First-principles data

crystal, method, unrelaxed work of separation W_sep [J m⁻²], monolayer–substrate separation [angstrom], contact work function [eV], vacuum level shift on adding the 2D layer [eV]
ML WSi2N4 contacted by cobalt disilicide (111), r2SCAN+rVV10, 0.328, 3.35, 5.13, -0.391